First-principles data

Q: What does rev-vdW-DF2 give for SiI₂N(C(CH₃)(NCH(CH₃)₂))(CH(CH₃)₂)* decomposition to SiI₂* and iPr-amd* on CoSi(100) with Co/Si termination (iPr-amd: N,N'-diisopropylacetamidinate) (remark: this method missed its lab check; the barrier may be too low, as DFT didn't follow the whole path)?
A: The activation barrier from the adsorbed reactant is 0.35 eV.

Q: What does rev-vdW-DF2 give for H atom transfer from adsorbed CH₂C to the Si-terminated NbSi₂(10-12) surface, leaving CHC* (remark: this method missed its lab check)?
A: The activation barrier from the adsorbed reactant is 0.73 eV.

Task: estimate the optB88-vdW//rev-vdW-DF2 result for the formation of N(CH₃)₂* and SiI₂* from SiI₂N(CH₃)₂* on (10-11)-oriented hexagonal MoSi₂ with a terminating Si layer (remark: the same calculation in rev-vdW-DF2 missed its lab check; the barrier may be too low, as DFT didn't follow the whole path).
Answer: activation barrier from the adsorbed reactant 0.34 eV

Q: What does rev-vdW-DF2 give for the reaction MoCp(CO)2(NO)* → MoCp(CO)(NO)* + CO* on Mo(110) precovered with 11.4 O per nm² (1.75 nm² cell) (remark: this method missed its lab check on clean surfaces' barriers; the layer rearranges into a higher form than its reference, and a lower one may exist; the layer has a lower arrangement that the search missed; the barrier may be too high, as the path starts above the reactants' lowest state)?
A: The activation barrier from the adsorbed reactant is 1.10 eV and the reverse activation barrier from the separately adsorbed products is 1.89 eV.